unsupported ultrathin film of rutile-phase TiO₂ (P42/mnm) consisting of 5 cation planes parallel to (101), unpassivated
functional: r²SCAN on r²SCAN+rVV10 geometries
remark: not checked against measurements; these methods wrongly put other TiO2 phases below rutile
excess energy over the rutile-type (P42/mnm) bulk crystal: 401.6 meV per cation